Computed values

Q: What does DFT (LDA) give for ScCaNH₂ (P6̄m2) (remark: doubtful: it includes the strain energy of another functional's geometry)?
A: The formation energy from the elements is -0.63 eV per atom.

Q: What does r2SCAN+rVV10 give for TaWMo2As4 (Pmm2) (remark: doubtful: it includes the strain energy of another functional's geometry)?
A: The formation energy from the elements is -0.26 eV per atom.

Task: estimate the WC result for CdGeSb₂Te₅ (P3m1) (remark: doubtful: it includes the strain energy of another functional's geometry).
Answer: formation energy from the elements -0.14 eV per atom

Task: estimate the rev-vdW-DF2 result for VNiNaO₄ (Cmcm) (remark: doubtful: it includes the strain energy of another functional's geometry).
Answer: formation energy from the elements -1.93 eV per atom

Q: What does DFT (PBE) give for Al₁₀Ga₂Mn₂Tc (Cm)?
A: The formation energy from the elements is -0.22 eV per atom.

Q: What does DFT (PBEsol) give for TaWMoP3 (P-6m2) (P-6m2 order with 14% unlike pairs)?
A: The formation energy from the elements is -0.75 eV per atom.

Q: What does PET-MAD-S 1.6+D3(BJ) (machine-learned potential) give for MoSSe (P3m1)?
A: The formation energy from the elements is -0.90 eV per atom.

Task: estimate the DFT (PBEsol) result for AlGa₂Sc₂N₅ (R3m).
Answer: formation energy from the elements -1.14 eV per atom

Task: estimate the DFT (r2SCAN) result for Al₂GaAs₃ (Imm2).
Answer: formation energy from the elements -0.57 eV per atom

Task: estimate the DFT (PBEsol) result for Fe₂BiTiO₆ (R3) (remark: doubtful: it includes the strain energy of another functional's geometry).
Answer: formation energy from the elements -1.73 eV per atom

Q: What does DFT (PBEsol) give for Al₆P₃As₂Sb (Cm) (remark: doubtful: it relaxed to a cell whose proportions differ from the given one's by over 8%)?
A: The formation energy from the elements is -0.42 eV per atom.

Task: estimate the DFT (PBE) result for La3Mn4Si6 (P-3m1).
Answer: formation energy from the elements -0.32 eV per atom